Simulation summary

## SbAs (antimony arsenide) (R3m, No. 160), +3% shear strain between [11-20] and [0001]
GGA-PBEsol results
average DOS within approximately ±0.2 eV of the Fermi level: 0.080 states/eV per atom
strain-induced change in total energy: 3.306 meV atom⁻¹
tangential stress: 1.406 GPa

## SnSi4C2Ge3 (Cm, No. 8), +2% biaxial strain in the (001) plane
GGA-PBEsol results
average DOS within approximately ±0.2 eV of the Fermi level: 0.071 states/eV per atom
strain-induced change in total energy: 8.583 meV atom⁻¹
average in-plane stress (tensile positive): 3.856 GPa

## Ge4SnC3 (P3m1, No. 156)
GGA-PBEsol results
average DOS within approximately ±0.2 eV of the Fermi level: 0.224 states/eV per atom

## ZrTaC2 (P4/mmm), -0.8% biaxial strain in the (001) plane
DFT-LDA results
average DOS within approximately ±0.2 eV of the Fermi level: 0.285 states/eV per atom
mean Fermi speed: 7.457 10⁵ m/s